Calculated properties

orthorhombic Ba<sub>2</sub>Sc<sub>2</sub>O<sub>5</sub> (space group Pbam, No. 55) / DFT (r2SCAN) / ρ 5.24 g/cm3 / energy relative to the most stable decomposition products 18 meV per atom / crystal binding energy relative to isolated atoms 6.35 eV per atom
trigonal Sc<sub>4</sub>AsSe<sub>3</sub> (space group P-3m1, No. 164), (10-12) surface / DFT-PBEsol / work function 2.8 eV
tetragonal BiCuOSe (space group P4/nmm, No. 129) / r2SCAN's bands fitted to HSE06's (with spin-orbit coupling) / HSE06+SOC band gap of the bands used 0.72 eV
orthorhombic Ba<sub>2</sub>YCu (space group Cmcm, No. 63) / DFT (r2SCAN) / root-mean-square Fermi speed ⟨v_F²⟩^(1/2) 2.35 10⁵ m/s / ω<sub>p</sub> (E ∥ a) 2.03 eV / Drude plasma frequency for E ∥ b 0.61 eV / unscreened plasma frequency along c 2.03 eV
cubic NdTe (space group Fm-3m, No. 225) / r2SCAN+rVV10 (remark: 4f moments left out) / magnetic moment 0.0 μ_B/atom
tetragonal RbNiN<sub>2</sub> (space group P4/mmm, No. 123) / r2SCAN, harmonic / r2SCAN-calculated lowest optical vibrational frequency at Γ (minus sign for imaginary modes) 58 1/cm / highest Γ-point phonon frequency without LO-TO splitting (r2SCAN) 1793 1/cm / lowest phonon frequency at cell-doubling wave vectors from r2SCAN (negative values denote imaginary modes) 32 1/cm / r²SCAN minimum phonon frequency (negative if imaginary, otherwise set to 0) 0 1/cm / ω<sub>max</sub> (r2SCAN) 1793 1/cm / average phonon frequency (r2SCAN) 372 1/cm
monoclinic CaBiGaTiO<sub>6</sub> (space group Pc, No. 7) / r2SCANh / ε<sub>∞</sub> 5.40 / frequency of the lowest Γ-point optical mode 28 1/cm / frequency of the highest optical mode at the Γ point (LO–TO splitting included) 760 1/cm
trigonal Sr<sub>3</sub>TiV<sub>2</sub>O<sub>9</sub> (space group P-3m1, No. 164), (10-10) surface / DFT (r2SCAN) / E<sub>surf</sub> 1.1 J/m²